one zirconium atom incorporated on the aluminum sublattice of IrAl at 2.2 Å below the Al/Ir-terminated (110) face / rev-vdW-DF2 / height of Zr above the clean surface's top atoms -2.13 Å / displacement of Zr from the lattice site 0.12 Å / distance from Zr to the nearest Ir 2.60 Å / distance from Zr to the nearest Al 2.97 Å / Bader charge of Zr 1.63 e / largest displacement of a host atom 0.21 Å